Simulation summary

orthorhombic Mg3In2Sn3 [Immm] | PET-OMAD-S (machine-learned potential) | formation energy: -0.11 eV per atom
orthorhombic Au4CoGa [Cmmm] | DFT-r2SCAN | formation energy: 0.00 eV per atom
trigonal NbMo5N3 [P3m1] | DFT-HSE06 | formation energy: -0.31 eV per atom
cubic Cs3SbBr6 [Fm-3m] | DFT-r2SCAN | formation energy: -1.60 eV per atom
rhombohedral Mg2LuWO6 [R3] | vdW-DF-cx | formation energy: -2.91 eV per atom
trigonal SiF2O3S2 [P3121] | rev-vdW-DF2 | formation energy: -1.46 eV per atom
Cs4AuH3 [Fmmm], Fmmm order | DFT-r2SCAN | formation energy: -0.25 eV per atom
tetragonal ordered Ba3Mg0.5Hg0.5 [I4/mmm] | MS-B86bl (remark: doubtful: it includes the strain energy of another functional's geometry) | formation energy: -0.15 eV per atom
monoclinic Sn2C7Si [Cm] | N12 (remark: doubtful: it includes the strain energy of another functional's geometry) | formation energy: 0.92 eV per atom
tetragonal CaSnNb2O8 [I-4m2] | DFT-PBEsol | formation energy: -2.41 eV per atom
monoclinic NiAg5In4 [C2/m] | DFT-HSE06 | formation energy: 0.01 eV per atom
trigonal ordered ZrSe0.5S0.5 [P-3m1] | r2SCAN+rVV10 | formation energy: -1.68 eV per atom